When calcium indium sulfide (Cccm) is calculated with DFT (LDA), the hole conductivity effective mass (directional harmonic mean) is 0.714 m_0.